Calculated properties

compound, theory, remark, hopping barrier along the step's foot [eV]
single Ta adatom at a triangular-microfacet step edge (B step) on the (111) face of Al, RPBE, "the same calculation in r2SCAN+rVV10 missed its lab check on barriers; the adatom is metastable, as it's lower once it enters or rearranges the surface; it may sink or react before it hops; the adatom is partly embedded, or the surface buckles under it", 0.262